| Formula | Symmetry | Method | Result |
|---|---|---|---|
| orthorhombic CoFe2Zr3 | Cmmm, #65 | DFT (r2SCAN) | density of states at the Fermi energy 0.65 per eV per atom |
| CsAuI4O12 | P-1 | DFT (r2SCAN) | energy above the convex hull 0.0 meV/atom; cohesive energy 2.86 eV per atom; mass density 5.48 g/cm3; spin-orbit-corrected formation energy per atom -0.451 eV per atom |